Simulation summary

Σ11(113) grain boundary in copper with oxygen occupying interstitial position 1
functional: r²SCAN
segregation energy per defect: -0.63 eV
excess volume: 0.600 Å

Σ11(113) grain boundary in cobalt with boron occupying interstitial position 1
functional: r²SCAN
segregation energy per defect: -1.61 eV
boundary energy: -1.97 J/m²
excess volume: 0.280 Å
specific resistance: 0.583 fΩ m²

Cu Σ13(320) GB with the atoms at its large-volume site and its small-volume site removed (2× supercell)
functional: r²SCAN
segregation energy per defect: -1.14 eV
boundary energy: 0.876 J/m²
excess volume: 0.280 Å
specific resistance: 0.123 fΩ m²

Ru(10-12) GB with S_i at site 1
functional: r²SCAN
segregation energy per defect: -1.38 eV
boundary energy: -0.28 J/m²
excess volume: 0.874 Å

a Σ17(334) grain boundary in Mo with C in hole 1
functional: PET-MAD (a learned potential)
segregation energy per defect: -1.53 eV
excess volume: 0.277 Å

(10-15) grain boundary in ruthenium with carbon filling interstices 1 and 3 and oxygen replacing the host atom at the crowded site
functional: r2SCAN (our DFT code, on a learned potential's structure, mesh ang: 32)
segregation energy per defect: -1.42 eV
boundary energy: -0.1 J/m²

Cu Σ19(331) GB with S substituting for Cu at the open site
functional: PET-MAD (a learned potential)
segregation energy per defect: -0.13 eV
boundary energy: 0.76 J/m²
excess volume: 1.37 Å

a Σ5(210) grain boundary in Cu with C in hole 3, in a 2-fold cell
functional: r2SCAN (VASP, on a learned potential's structure, cutoff ev: 450, mesh ang: 45)
segregation energy per defect: -0.89 eV
boundary energy: 0.51 J/m²

Cu Σ27(115) with O_i at site 2 and S_Cu at the loose GB site
functional: r²SCAN
segregation energy per defect: -0.38 eV
excess volume: 1.70 Å

Σ5 twist (100) grain boundary in Cu with S in hole 2 and S in hole 3 and C for its roomy atom and its tight atom taken out
functional: r2SCAN+rVV10 (VASP, on a learned potential's structure, mesh ang: 32)
segregation energy per defect: -0.25 eV

a (10-12) grain boundary in Ru with O in hole 1 and O in hole 2
functional: r²SCAN
segregation energy per defect: -1.70 eV
boundary energy: -2.17 J/m²
excess volume: 1.27 Å

Mo Σ3(111) grain boundary with N substituted at the loose site
functional: r2SCAN (VASP, on a learned potential's structure, cutoff ev: 450, mesh ang: 32, semicore: True)
segregation energy per defect: -2.21 eV
boundary energy: 0.0300 J/m²

a Σ5 twist (100) grain boundary in Co with F in hole 3 and N for its roomy atom and B for its tight atom
functional: PET-OMATPES (a learned potential, grain ang: 12)
segregation energy per defect: -1.32 eV
excess volume: 0.991 Å

Σ = 13 (134) rhodium grain boundary with F inserted into interstice 2
functional: r2SCAN (VASP, on a learned potential's structure, cutoff ev: 450, mesh ang: 32, semicore: True)
segregation energy per defect: -2.42 eV

a Σ11(113) grain boundary in Rh with N in hole 1, in a 2-fold cell
functional: PET-MAD (a learned potential)
segregation energy per defect: -0.27 eV
boundary energy: 0.25 J/m²
excess volume: 0.332 Å

Mo Σ13(510) GB with S substituted for Mo at the open site
functional: r2SCAN (VASP, on a learned potential's structure, coarse mesh, grain ang: 14, relaxed ang: 10)
segregation energy per defect: -0.94 eV

a Σ27(115) grain boundary in Co with C for its tight atom
functional: r²SCAN
segregation energy per defect: -0.83 eV
excess volume: 0.347 Å

Σ5(210) Ir GB with P_i at site 1
functional: PET-MAD (a learned potential)
segregation energy per defect: -1.59 eV
boundary energy: -0.14 J/m²
excess volume: 0.827 Å

Mo Σ5(210) GB + 2V_Mo (loose and tight sites)
functional: r2SCAN (our DFT code, on a learned potential's structure, mesh ang: 32)
segregation energy per defect: -2.38 eV
boundary energy: 3.28 J/m²

Ru(11-21) GB with C_i at site 1
functional: r²SCAN
segregation energy per defect: -0.62 eV
boundary energy: 0.54 J/m²
excess volume: 0.347 Å

Rh Σ11(113) GB with B and H co-segregated to interstitial sites 1 and 2 respectively
functional: r²SCAN
segregation energy per defect: -0.41 eV
boundary energy: -0.59 J/m²
excess volume: 0.661 Å
specific resistance: 0.414 fΩ m²

second form of the Σ = 5 (210) CSL boundary in copper with C inserted at interstitial position 2 and O in place of Cu at the roomy position
functional: r²SCAN
segregation energy per defect: -0.81 eV
boundary energy: 0.2 J/m²
excess volume: 0.898 Å
specific resistance: 0.513 fΩ m²

Σ = 5 (210) grain boundary in iridium with a substitutional Cl solute occupying the roomy site
functional: r2SCAN (our DFT code, on a learned potential's structure, mesh ang: 24)
segregation energy per defect: -2.30 eV

a Σ5(310) grain boundary in Mo with O in hole 1
functional: r²SCAN
segregation energy per defect: -1.89 eV
boundary energy: -0.0900 J/m²
excess volume: 0.450 Å
specific resistance: 1.307 fΩ m²

Ru(10-12) GB with P_i at site 2
functional: r²SCAN
segregation energy per defect: -1.13 eV
excess volume: 0.683 Å

Σ5(310) W GB with C_i at site 1
functional: r²SCAN
segregation energy per defect: -2.83 eV
boundary energy: -0.46 J/m²
excess volume: 0.422 Å
specific resistance: 2.224 fΩ m²

Σ27(552) grain boundary in W, second form, with F for its roomy atom
functional: r²SCAN
segregation energy per defect: -1.31 eV
excess volume: 0.877 Å

Σ5(210) Ir GB with Si_i at site 1
functional: LDA (VASP, on a learned potential's structure, mesh ang: 32)
segregation energy per defect: -1.51 eV
boundary energy: 0.35 J/m²

Σ5(210) Ir GB with S_i at site 1
functional: HSE06 (our DFT code, on a learned potential's structure, mesh ang: 24)
segregation energy per defect: -2.11 eV
boundary energy: -0.18 J/m²

Ru(21-30) GB with N_i at site 1
functional: r²SCAN
segregation energy per defect: -1.79 eV
excess volume: 0.348 Å

Σ5(310) W GB with N_i at site 1
functional: r2SCAN (our DFT code, on a learned potential's structure, mesh ang: 32)
segregation energy per defect: -1.77 eV
boundary energy: 0.64 J/m²

Σ = 13 (134) rhodium grain boundary with O inserted into interstice 2
functional: r2SCAN (our DFT code, on a learned potential's structure, mesh ang: 32)
segregation energy per defect: -1.23 eV